Q: What does r2SCAN+rVV10 shifted to the HSE06 gap give for C15H11BF2N2 (space group C2/c)?
A: The calculated absorption onset energy minus bandgap is 0.00 eV, the direct absorption onset at α = 10 μm⁻¹ is 2.35 eV, the direct contribution to the absorption coefficient at 589 nm is 0.00 per μm and the limiting efficiency of a 0.5-micrometre-thick solar cell based on the direct absorption spectrum is 13.1 %.

Task: estimate the r2SCAN+rVV10 shifted to the HSE06 gap result for Ag2GaSbSe4 (space group I-4).
Answer: calculated absorption onset energy minus bandgap 0.39 eV, direct absorption onset at α = 10 μm⁻¹ 1.83 eV, direct contribution to the absorption coefficient at 589 nm 33 per μm and limiting efficiency of a 0.5-micrometre-thick solar cell based on the direct absorption spectrum 20.4 %

Q: What does r2SCAN+U shifted to the HSE06 gap give for Ca3V5O12 (space group C2/c)?
A: The calculated absorption onset energy minus bandgap is 0.03 eV, the direct absorption onset at α = 10 μm⁻¹ is 2.34 eV, the direct contribution to the absorption coefficient at 589 nm is 0.00 per μm and the limiting efficiency of a 0.5-micrometre-thick solar cell based on the direct absorption spectrum is 19.8 %.

Task: estimate the r2SCAN shifted to the HSE06 gap result for Ba5TaN5 (barium tantalum nitride) (space group Pbcm).
Answer: calculated absorption onset energy minus bandgap 0.52 eV, direct absorption onset at α = 10 μm⁻¹ 2.87 eV, direct contribution to the absorption coefficient at 589 nm 0.011 per μm and limiting efficiency of a 0.5-micrometre-thick solar cell based on the direct absorption spectrum 11.0 %

Task: estimate the r2SCAN shifted to the HSE06 gap result for PrZn3As3 (space group P63/mmc) (remark: 4f levels left out).
Answer: calculated absorption onset energy minus bandgap 1.18 eV, direct absorption onset at α = 10 μm⁻¹ 1.83 eV, direct contribution to the absorption coefficient at 589 nm 23 per μm and limiting efficiency of a 0.5-micrometre-thick solar cell based on the direct absorption spectrum 3.2 %

Task: estimate the r2SCAN+rVV10 shifted to the HSE06 gap result for 1T-HfS2 (space group P-3m1).
Answer: calculated absorption onset energy minus bandgap 0.93 eV, direct absorption onset at α = 10 μm⁻¹ 2.90 eV, direct contribution to the absorption coefficient at 589 nm 0.00 per μm and limiting efficiency of a 0.5-micrometre-thick solar cell based on the direct absorption spectrum 4.5 %

Task: estimate the r2SCAN+rVV10 shifted to the HSE06 gap result for Rb3TaPo2S2 (space group Fmm2).
Answer: calculated absorption onset energy minus bandgap 0.02 eV, direct absorption onset at α = 10 μm⁻¹ 2.98 eV, direct contribution to the absorption coefficient at 589 nm 0.00 per μm and limiting efficiency of a 0.5-micrometre-thick solar cell based on the direct absorption spectrum 17.7 %

Task: estimate the r2SCAN shifted to the HSE06 gap result for Li3CaCuN2 (lithium calcium copper nitride) (space group Imma).
Answer: calculated absorption onset energy minus bandgap 0.19 eV, direct absorption onset at α = 10 μm⁻¹ 1.49 eV, direct contribution to the absorption coefficient at 589 nm 9.0 per μm and limiting efficiency of a 0.5-micrometre-thick solar cell based on the direct absorption spectrum 26.4 %

Q: What does r2SCAN+rVV10 shifted to the HSE06 gap give for As2Te2S (space group R-3m)?
A: The calculated absorption onset energy minus bandgap is 0.17 eV, the direct absorption onset at α = 10 μm⁻¹ is 1.42 eV, the direct contribution to the absorption coefficient at 589 nm is 77 per μm and the limiting efficiency of a 0.5-micrometre-thick solar cell based on the direct absorption spectrum is 27.5 %.

Q: What does r2SCAN+rVV10 shifted to the HSE06 gap give for Ba2CdS2I2 (space group I4/mmm)?
A: The calculated absorption onset energy minus bandgap is 1.86 eV, the direct absorption onset at α = 10 μm⁻¹ is 4.24 eV, the direct contribution to the absorption coefficient at 589 nm is 0.00 per μm and the limiting efficiency of a 0.5-micrometre-thick solar cell based on the direct absorption spectrum is 1.6 %.

Task: estimate the r2SCAN+rVV10 shifted to the HSE06 gap result for Na3PaI2Cl6 (space group C2/m).
Answer: calculated absorption onset energy minus bandgap 0.04 eV, direct absorption onset at α = 10 μm⁻¹ 2.94 eV, direct contribution to the absorption coefficient at 589 nm 0.00 per μm and limiting efficiency of a 0.5-micrometre-thick solar cell based on the direct absorption spectrum 15.9 %

Task: estimate the r2SCAN shifted to the HSE06 gap result for K3Cu3P2 (potassium copper phosphide) (space group R-3m).
Answer: calculated absorption onset energy minus bandgap 0.02 eV, direct absorption onset at α = 10 μm⁻¹ 2.40 eV, direct contribution to the absorption coefficient at 589 nm 1.1 per μm and limiting efficiency of a 0.5-micrometre-thick solar cell based on the direct absorption spectrum 20.4 %